DFT (r2SCAN) predicts that ordered Ta₀.₅Nb₀.₅N [P6̄m2] (remark: doubtful: it includes the strain energy of another functional's geometry) has a relative energy vs. the Amm2 ordering with 58% heteroatomic pairs of -1.285 meV per atom.